DFT results

Within RPBE//rev-vdW-DF2, SiH2Cl2* scission to SiH2Cl* + Cl* over Ni-terminated δ-phase Ni2Si (100) (lattice axes b < a < c) carrying 2.9 preadsorbed PF3 per nm² (1.05 nm² of surface per periodic cell) (remark: not checked against measurements; the layer rearranges into a higher form than its reference, and a lower one may exist; it may split as it lands) is found to have a reaction energy (each species adsorbed separately) of -0.39 eV.
Within optB88-vdW//rev-vdW-DF2, breakdown of Hf(CH3O)(CH3) already adsorbed on Hf/N-terminated HfN(100) into Hf(CH3O)* and CH3* (remark: this method puts whole depositions too far uphill) is found to have a reaction energy (each species adsorbed separately) of 0.94 eV.